Simulation summary

| Crystal | Symmetry | Functional | Remark | WMo2ReSe8–WHf2ReSe8 mixing energy (Pmm2 endmembers as reference) [meV/atom] |
|---|---|---|---|---|
| WHfMoReSe8 | Pmm2 | DFT (LDA) | doubtful: it includes the strain energy of another functional's geometry | 39.33 |